With PBEsol ΔSCF on r2SCAN+rVV10 geometries, we obtain for a surface Zn atom (bonded to 3 O, and to O of the adsorbate; 1.0 Å below the adsorbate-free surface's top heavy atom) beside the adsorbed product of the step O-Mg(C5H5)* + H2O → O-Mg(OH)* + CpH (earlier: MgCp2 binds at O-H and loses Cp as CpH) on a-InGaZnO4 (6.9 OH/nm²) (at a coverage of 0.86/nm²) (remark: its lab check passed, but had no case like this; one small patch, and a learned potential made the glass; the surface is metastable, as it has a lower form; its calibration, in a metal, may not carry over; the product may have lower forms) a Zn 2p3/2 core-electron binding energy (CEBE) from the adsorbate-free substrate's vacuum level on a scale anchored to one measured line of 1025.68 eV.